* YNbO4 (P2/c), +1.5% biaxial strain in the (010) plane, other dimensions held: DFT-PBE ⟨d_NN⟩ 1.992 Å, shortest bond length from O to its first coordination sphere 1.873 Å, maximum distance from O to its first-shell neighbors 1.991 Å
* Ti2Al3C4 (P63/mmc), on the lattice of Zr2Al3C4: DFT-PBE ⟨d_NN⟩ 2.110 Å, mean distance between the titanium site and the 6 closest atoms 2.360 Å
* cassiterite (SnO2): DFT-PBEsol unit-cell edge length a 4.762 Å, lattice constant c 3.206 Å, crystallographic density D_x 6.886 g cm⁻³, ⟨d_NN⟩ 2.062 Å [observed: a = 4.742, c = 3.189 Å (tetragonal, powder, XRD Rietveld refinement), density 6.992 g/cm³ (cassiterite, X-ray density)]
* ordered Sn0.5Si4.5C (P3), -1% (0001) biaxial strain: GFN1-xTB (tight binding) cell volume per atom 17.9 Å^3/atom
* ZnPbSe2 (R-3m): DFT (LDA) cell volume per atom 22.2 Å^3/atom
* Al2NP (R3m), biaxially strained by +3% in the (0001) plane, cell otherwise fixed: DFT-PBEsol ⟨d_NN⟩ 2.056 Å, shortest bond length from Al to its first coordination sphere 1.913 Å, maximum distance from Al to its first-shell neighbors 2.114 Å
* cementite-type Cr3C: DFT-r2SCAN heat of formation 0.11 eV/atom
* t-ZrO2, under uniaxial strain of +3% in the [001] direction: HSE06@PBE theoretical VBM–CBM gap 6.19 eV [observed: unstrained ZrO2 (tetragonal, P42/nmc): band gap 5.8 eV]
* Zn2ScS3F (P-6m2): PET-MAD-S 1.6 (machine-learned potential) (remark: without LO-TO splitting) highest-frequency Γ mode without LO–TO splitting 420 cm⁻¹
* CuCo6 (R-3m), +2% (0001) biaxial strain: WC mean density of states in a window of roughly ±0.2 eV centred on E_F 0.999 states/eV per atom, DOS spin polarization near E_F -68.02 %, largest single-site spin moment (m_max) 1.678 μ_B
* PbSiBi2 (R3m), with the lattice vectors of PbSiSb2: rev-vdW-DF2 mean density of states in a window of roughly ±0.2 eV centred on E_F 0.516 states/eV per atom, average Fermi velocity 5.939 10⁵ m/s
* Mo4S3Se4Te (Cm), +1.6% strain along the [010] axis, no transverse cell relaxation: r2SCAN+D3(BJ) ⟨d_NN⟩ 2.472 Å, shortest bond length from Se to its first coordination sphere 2.514 Å, maximum distance from Se to its first-shell neighbors 2.539 Å
* ordered WS0.5Se1.5, free-standing 2D crystal: DFT-r2SCAN (remark: doubtful) E_vac − E_VBM 5.26 eV
* HfMgO3 (R32): MACE-MPA-0+D3(BJ) (machine-learned potential) G_Hill 77.85 GPa, Young's modulus (Voigt–Reuss–Hill average) 200.5 GPa, second-order elastic constant C11 269.3 GPa, second-order elastic constant C12 115.5 GPa, second-order elastic constant C13 98.63 GPa, second-order elastic constant C33 254.8 GPa
* AlZnScC2 (P-4m2), at a pressure of 4 GPa: DFT-PBEsol unit-cell edge length a 3.620 Å, lattice constant c 4.889 Å, crystallographic density D_x 4.181 g cm⁻³, ⟨d_NN⟩ 2.182 Å, shortest bond length from Al to its first coordination sphere 2.187 Å, maximum distance from Al to its first-shell neighbors 2.445 Å
* TaNbSe2Te2 (P-6m2): rev-vdW-DF2 mean density of states in a window of roughly ±0.2 eV centred on E_F 1.073 states/eV per atom
* Ti2ZrGeO8 (P2), under uniaxial strain of +3% in the [010] direction: PET-OMat-S (machine-learned potential) strain energy per atom 4.922 meV per atom, σ (uniaxial, tension positive) 4.394 GPa
* Al3Y2N5 (I4/mmm): DFT-PBEsol lowest q = 0 optical phonon frequency ν_opt (minus sign if imaginary) -267.4 cm⁻¹
* CrNb2Se4 (C2/m), under uniaxial strain of -1% in the [100] direction: SevenNet-0 (machine-learned potential) strain energy per atom 0.448 meV per atom, σ (uniaxial, tension positive) -0.748 GPa
* CuAlCo2 (P-6m2): EAM (force field) second-order elastic constant C44 41.59 GPa, Poisson's ratio (Voigt–Reuss–Hill average) 0.336, polycrystalline longitudinal sound velocity 4.905 km s⁻¹, polycrystalline transverse sound velocity 2.438 km s⁻¹, Debye temperature (elastic) 352.8 K
* Al5NbTi2 (Pmm2), -3% (100) biaxial strain: DFT-PBE mean density of states in a window of roughly ±0.2 eV centred on E_F 0.474 states/eV per atom, strain energy per atom 19.34 meV per atom, direction-averaged in-plane stress σ_ip (positive for tension) -6.449 GPa
* NbRuCa2O6 (P4/mmm), at a pressure of 1.5 GPa: DFT-PBE mean density of states in a window of roughly ±0.2 eV centred on E_F 0.332 states/eV per atom, DOS spin polarization near E_F -0.04 %, largest single-site spin moment (m_max) 0.283 μ_B
* Al6N5P (Cm): MACE-MPA-0 (machine-learned potential) Debye temperature (elastic) 763.0 K
* GaPt8Lu2Sb (R3m): SevenNet-0 (machine-learned potential) lowest q = 0 optical phonon frequency ν_opt (minus sign if imaginary) -54.57 cm⁻¹